compound  space group  theory  result
triclinic Ga₂₃GdB₈N₃₂  P1  HSE  computed VBM–CBM gap 3.46 eV
monoclinic Al₂ZnMgGeTe₃  Pc  a calculation of effective masses (r²SCAN on HSE06's structure, without spin-orbit coupling)  mean hole effective mass m_h* 0.73 m₀; m_h* along the lightest direction 0.45 m₀; hole effective mass in the heaviest direction 2.82 m₀; m*_DOS,h 1.19 m₀; energy separation between the highest and second-highest valence bands at the VBM k-point 0.02 eV; minimum splitting between the top two valence bands near the VBM 0.01 eV